Simulation summary

gas-phase dissociative electron attachment e⁻ + AlCl2(StBu) → AlCl(StBu)⁻ + Cl; CCSD(T)//ωB97X-D3(BJ) (remark: not checked against measurements); thermochemical onset at 0 K: 2.91 eV